Calculated properties

GdIBr2 (C2/m) by rev-vdW-DF2 => net magnetic moment 0.00 μB/atom
Ti6C3N2H (C2/m) by DFT (r2SCAN) => net magnetic moment 0.00 μB/atom
Ca2NbO4 (Pbam) by r2SCAN+rVV10 => net magnetic moment 0.00 μB/atom
La2Ga2Ge (Cmcm) by DFT (r2SCAN) (remark: the magnetic order is undecided) => net magnetic moment 0.00 μB/atom
SrMg5Pt2 (Immm) by r2SCAN+rVV10 => net magnetic moment 0.00 μB/atom
YTa3N6 (P21/m) by DFT (r2SCAN) => net magnetic moment 0.00 μB/atom
Zr4Os2N (Fd-3m) by DFT (r2SCAN) => net magnetic moment 0.00 μB/atom
Mg31Ru32GaP32 (Cm) by DFT (r2SCAN) => net magnetic moment 0.00 μB/atom
W5N6 (P63/mcm) by DFT (r2SCAN) => net magnetic moment 0.00 μB/atom
Mg2FeAlTi2(PO4)6 (R3) by r2SCAN+U (remark: the magnetic order is undecided) => net magnetic moment 0.14 μB/atom
SrCaGe (P4/nmm) by DFT (r2SCAN) => net magnetic moment 0.00 μB/atom
AgCuCdSnSe4 (I-4) by hybrid DFT (HSE06) => net magnetic moment 0.00 μB/atom